Task: estimate the r2SCAN meta-GGA result for trigonal ordered Ba0.5Ca0.5InSn (No. 164).
Answer: worst-axis ρ0λ 30.5 ×10⁻¹⁶ Ω m²

Task: estimate the r2SCAN meta-GGA result for orthorhombic Y2IrCuGa4 (No. 38).
Answer: worst-axis ρ0λ 35.6 ×10⁻¹⁶ Ω m²

Q: What does r2SCAN meta-GGA give for tetragonal V2RhGa (No. 139)?
A: The worst-axis ρ0λ is 85.3 ×10⁻¹⁶ Ω m².

Q: What does r²SCAN+rVV10 give for BaMo6Te8 (R-3)?
A: The worst-axis ρ0λ is 114 ×10⁻¹⁶ Ω m².